DFT results

Crystal  Case  Method  Remark  Estimated outward translational energy of the desorbed N atom after a recoil of 17.59 eV [eV]  Estimated outward translational energy of the desorbed N atom after a recoil of 18.81 eV [eV]
TiN(111), with a full layer of F in the places of the next N  recoil ejection of N from the surface, N sitting 2.45 Å below the top atom, 6-fold coordinated to substrate Ti, kicked straight out along the normal, lateral cell area 0.93 nm², 0 K  r2SCAN molecular dynamics  not checked against measurements  0.56  2.71